Computed values

[r²SCAN] missing O atom near the interface of amorphous Al₂O₃ with amorphous InGaZn₄O₇, 5.1 Å from interface 2 in a-Al₂O₃, coordinated by 3 Al (remark: one site in one model; one charge is only metastable; a lower structure may be missing; the same calculation in HSE06 missed its lab check): transition level above valence band of amorphous InGaZn4O7 (+2/+1) = 3.48 eV, transition level above valence band of amorphous InGaZn4O7 (+2/0) = 3.06 eV